Simulation summary

With LAK on r²SCAN geometries, we obtain for an O atom (bonded to 1 In, 1 Ga and 1 Zn; 3.81 Å from the defect) at an O vacancy holding one H (charge -1; as H on metal; the missing O was bonded to 2 In and 1 Zn; nearest metals In at 1.8 Å, In at 1.9 Å, Zn at 2.2 Å, Ga at 3.3 Å and Zn at 3.5 Å) in a-InGaZnO4 cooled at a rate of 3 × 10¹² K/s (remark: such values missed their lab check; a learned potential made the glass; it may ionize in a larger cell; metals trap two of the electrons, and in HSE06 such forms are almost never as stable as charge +1) a ¹⁷O QCC (C_Q) of 5.01 MHz.
With HSE06-D3(BJ)//r²SCAN+rVV10, we obtain for the etch step (*Ge)2GeF2 + HF(g) + H2O(g) → (*Ge)GeF3 + *GeH + H2O(g) (HF breaking the Ge-Ge back bond, with H2O as the proton's relay; once the site has reacted with 1 HF) on Ge(111) with a monolayer of H (one on each outermost Ge atom) (simulation cell of 1.25 nm²) (remark: not checked against measurements) a total adsorption energy of the two co-adsorbed reactants (negative for exothermic adsorption) of -0.92 eV, an E(separated products) − E(separated reactants) of 0.06 eV, a reaction energy from separated reactants to adsorbed products of -0.14 eV and an energy required to desorb the volatile reaction product of 0.20 eV.
Calculations on acetylacetone (enol) adsorbed on GaN(10-10), with one NH2 on each top Ga and one H on each top N (coverage 1.01 per nm², reacted: split into C5H7O2 (unbound) and H (on N), 1 O-H bond opened) with rev-vdW-DF2//r²SCAN+rVV10 (remark: not checked against measurements; other products may be lower) yield a reaction energy for chemisorption from the gas, with reaction at the surface (negative = exothermic) of -1.10 eV.
Calculations on an O atom (bonded to 2 In and 1 Zn; 3.96 Å from the defect) at an O vacancy holding one H (charge -1; as H on metal; the missing O was bonded to 2 In and 2 Zn; nearest metals Zn at 1.8 Å, Zn at 1.9 Å, In at 2.4 Å, In at 3.1 Å and Zn at 3.5 Å) in amorphous multicomponent oxide with In, Ga and Zn cations in a mole ratio of 2:1:3 with LAK on r²SCAN geometries (remark: such values missed their lab check; a learned potential made the glass; the structure isn't a minimum in HSE06; it may ionize in a larger cell; metals trap two of the electrons, and in HSE06 such forms are almost never as stable as charge +1) yield a ¹⁷O QCC (C_Q) of 3.99 MHz.
Calculations on SiH2Cl adsorbed on Ni/Si-terminated NiSi(111) precovered with 1.9 Me-amd per nm² (1.54 nm² cell, Me-amd: N,N'-dimethylacetamidinate) with rev-vdW-DF2 (remark: this method missed its lab check on clean surfaces; the layer rearranges into a higher form than its reference, and a lower one may exist; the search may have missed a lower arrangement of the layer) yield an energy of formation from SiH4(g), HCl(g) and H2(g) of -1.76 eV.
Calculations on disorder due to antisite defects in TiSi (Pnma) (LRO parameter η = 0.90 (η = 1 perfectly ordered, η = 0 random), spins initialized parallel) with r²SCAN on PBEsol geometries (remark: this functional tends to overestimate metals' moments; relaxed without spin) yield a site-averaged absolute magnetic moment of 0.02 μ_B and a max. abs. site magnetic moment of 0.74 μ_B.
Calculations on an individual W atom on the (211) surface of Mo with r²SCAN+rVV10 (remark: this method missed its lab check on barriers; the adatom is metastable, as it's lower once it enters or rearranges the surface; the slab's magnetism may be an artefact) yield a minimum activation energy for surface diffusion by hopping of 0.651 eV and a hopping diffusion barrier along the second easiest direction of 2.727 eV.
Calculations on a substitutional Pt impurity at the N site in Ta2N (P-31m) (lowest-energy inequivalent site, rich limits bounded by the elemental phases or spontaneous vacancy formation, competing compounds not considered) with optB86b-vdW on r²SCAN geometries (remark: not checked against measurements) yield a solution energy of Pt under Ta-rich conditions, relative to bulk Pt of 4.37 eV and a solution energy of Pt under N-rich conditions, relative to bulk Pt of 7.46 eV.
Calculations on the reaction HF(g) → HF(surface, split or whole) on rearranged configuration of clean monoclinic ZrO2(001) after HF adsorption at 0.9 molecules/nm² (surface area of 1.07 nm² per cell) with HSE06//r²SCAN+rVV10 (remark: not checked against measurements) yield a mean differential reaction energy over the range from zero to this coverage of -2.37 eV.
With LDA, we obtain for La:HfO2, monoclinic P21/c, with 12.5% of the cations replaced by La filling adjacent cation planes one by one perpendicular to the polar-phase a axis, and compensating vacancies on 3.12% of the O sites (relaxed lattice, Hf28La4O62 simulation cell) (remark: not checked against measurements) a shortest pseudocubic lattice parameter of 5.129 Å, an intermediate-length cell edge in the pseudocubic setting of 5.150 Å and a largest of the three pseudocubic cell lengths of 5.283 Å.
With r²SCAN, we obtain for a Zn atom (bonded to 4 O at 1.93 to 2.04 Å) (the higher in coupling of 2 such) in amorphous In-Zn oxide (In:Zn = 1:5) (defect-free, quenched sample 6) (remark: such values missed their lab check; a learned potential made the glass) a C_Q(⁶⁷Zn) of 21.2 MHz and an asymmetry ηQ of the quadrupole coupling tensor of 0.62.
With DD-PBE0 on HSE06 geometries, we obtain for a complex of a substitutional C impurity at the O site and a substitutional Mg impurity at the Hf site in HfO2 (Pca21) (charge +1, spin 1/2, on the O site with 3 Hf at a mean 2.10 Å, about C1 symmetry, nucleus: Hf with 6 O at 2.10 to 2.26 Å and 1 C at 2.26 Å, 2.26 Å from the atom with the most spin) (remark: the electron may be partly the host's own) a spin density integrated over the atom's Voronoi cell of 0.058 electrons.
Calculations on the band of the O-H stretch of OH bonded to Ga (the lower in wavenumber of 2 such; one mode per cell) at the reacting site after the step O-H* + SiMe3(NMe2) → O-SiMe3* + HNMe2 on (110) surface of GaAs with one OH group bonded to each outermost gallium and one hydrogen atom to each outermost arsenic (in-plane cell area of 1.4 nm²) with rev-vdW-DF2 (remark: the product may have lower forms) yield a d_avg of the bonds involved in the stretching mode of 0.978 Å.
Calculations on H interstitial in amorphous In-Ga-Zn-O (In:Ga:Zn = 1:1:2) (number of atoms: 162, sample index: 6) with HSE06 (relaxed in HSE06) + transition-state theory with r²SCAN prefactors (remark: a learned potential made the glass; the activation energy is too high, to judge by measurements) yield an Ea from an Arrhenius fit of the defect diffusivity over 100–400 °C, charge state +1 of 1.10 eV and a log₁₀(D₀ / cm² s⁻¹) for charge state +1, 100–400 °C of -1.8.
With HISS, we obtain for Si interstitial near the SiO2/Si3N4 interface (6.6 Å into amorphous Si3N4 from interface 2, bonded to 4 N at charge +4 and to 1 H + 2 N + 1 Si at charge -2) (remark: one site in one model; a metastable level in HSE06; includes a wider rearrangement of the stack; the defect moves or rebonds away from this site; not converged with the cell's size; its depth differs with its charge; the same calculation in HSE06 missed its lab check) a thermodynamic charge-state transition energy (0/-1) measured from the valence band top of amorphous Si3N4 of 4.09 eV and a thermodynamic charge-state transition energy (-1/-2) measured from the valence band top of amorphous Si3N4 of 3.58 eV.
With HSE, we obtain for a complex of a substitutional Ge impurity at the Al site and the N self-interstitial in AlN (charge +1, spin 1/2, about Cs symmetry, nucleus: N with 1 Ge at 1.84 Å and 3 Al at 1.89 to 1.94 Å, 2.82 Å from the atom with the most spin, mean of 2 alike) a ¹⁴N principal hyperfine coupling constant (smallest in magnitude) of 1.84 MHz, a ¹⁴N A-tensor eigenvalue of intermediate magnitude of 1.87 MHz, a largest-magnitude principal component of the nitrogen-14 hyperfine interaction of 4.56 MHz and a core-polarization contribution to the ¹⁴N isotropic hyperfine coupling constant of -0.70 MHz.